bare Cu(110) was studied in r2SCAN+rVV10, where its work function equals 4.5 eV.

Within RPBE//rev-vdW-DF2, the (111) surface of Rh2Si (Pnma) (outer planes as cut: Rh/Si/Si/Rh at depths of 0.0/0.6/0.8/0.9 Å, axes: 5.5 × 3.9 × 7.4 Å) (remark: not checked against measurements) is found to have a work function of 4.3 eV.

Within r2SCAN+rVV10 on rescaled PBEsol geometries, the (312) surface of Mo (Im-3m) (unreconstructed, vicinal to (211)) (remark: not checked against measurements) is found to have a work function of 4.3 eV. In the lab, Mo (bcc, Im-3m) shows a work function of 4.3 eV (polycrystal).

The (010) face of rhodium silicide (RhSi) (No. 62) (axes: 5.6 × 3.1 × 6.4 Å) was studied in optB88-vdW//rev-vdW-DF2 (remark: not checked against measurements), where its work function equals 5.0 eV.

The (101) face of titanium disilicide (TiSi₂) (No. 70) (axes: 4.8 × 8.3 × 8.5 Å) was studied in r2SCAN+rVV10//rev-vdW-DF2 (remark: not checked against measurements), where its work function equals 4.3 eV. Measurements on TiSi2 (Fddd) find a work function of 3.95 eV.

Within LDA on rescaled PBEsol geometries, the (221) face of aluminum (Al) (No. 225) (unreconstructed, vicinal to (111)) (remark: not checked against measurements) is found to have a work function of 4.2 eV. Experiment gives Al (α-Al, fcc, Fm-3m) a work function of 4.28 eV.

Within rev-vdW-DF2, the (110) face of cobalt monosilicide (CoSi) (No. 198) (outer planes as cut: CoSi/Si/Si/CoSi at depths of 0.0/0.6/1.0/1.6 Å) (remark: not checked against measurements) is found to have a work function of 5.0 eV. Experimentally, CoSi (P213) has a work function of 4.87 eV (polycrystal).

graphene was studied in r2SCAN+rVV10, where its work function equals 4.3 eV.

Within RPBE on rescaled PBEsol geometries, the (112) surface of CoSi2 (fluorite structure, unreconstructed, terrace ending in a whole Si-Co-Si layer, vicinal to (111), lowest-energy edge termination in PBEsol at midway chemical potentials, whose least coordinated atom is Si with 5 neighbours, with 1 more Si atom per period than the crystal and its terraces would have) (remark: not checked against measurements) is found to have a work function of 4.7 eV.

Ru3Bi surface alloy on Ru(0001), confined to the top layer was studied in r2SCAN+rVV10 (remark: the slab's magnetism may be an artefact; the clean slab's structure differs between functionals; the added element's arrangement is assumed), where its work function equals 4.2 eV.

the WAl₅(101̄1) surface (No. 182) (outer planes as cut: W/Al/Al/Al at depths of 0.0/0.3/0.6/1.0 Å) was studied in r2SCAN+rVV10//rev-vdW-DF2 (remark: not checked against measurements), where its work function equals 4.2 eV.

(0001) cleavage through a layer of substitutional Sn on Co sites in cobalt (Co) (No. 194) (4.78 Sn per nm² or 1 per 4 primitive cells of the plane, neutral cell, cut between atomic planes 1.98 Å apart, with Sn on the relaxed surface after cleaving) was studied in DFT (PBEsol), where its work function (of the face with Sn) equals 4.4 eV.

Within optB88-vdW//rev-vdW-DF2, the (211) face of vanadium trialuminide (VAl₃) (No. 139) (outer planes as cut: Al/Al/V/Al at depths of 0.0/0.4/0.8/1.2 Å, axes: 3.8 × 3.8 × 8.3 Å) (remark: not checked against measurements) is found to have a work function of 4.6 eV.

Ta(110) with Zn in a quarter of its top layer was studied in RPBE (remark: the added element's arrangement is assumed), where its work function equals 4.2 eV.

The (201) face of nickel monosilicide (NiSi) (No. 62) (outer planes as cut: Ni/Si/Ni/Si at depths of 0.0/0.1/0.3/0.6 Å, axes: 5.2 × 3.4 × 5.6 Å) was studied in RPBE//rev-vdW-DF2 (remark: not checked against measurements), where its work function equals 4.7 eV. When NiSi (Pnma) is measured, the work function is 4.84 eV.

Within LDA on rescaled PBEsol geometries, the (4 3 1̄) free surface of nickel monoaluminide (NiAl) (No. 221) (unreconstructed, vicinal to (110)) (remark: not checked against measurements) is found to have a work function of 4.8 eV.